Formula  System  Theory  Remark  Segregation energy from the same sort of site in bulk MoSi2 (negative if bound) (most stable site) [eV]
Cl substituting for Si at the (112)[1-10] symmetric tilt grain boundary in C11b MoSi2  1.22 solute atoms per nm²  RPBE  not checked against measurements  -1.04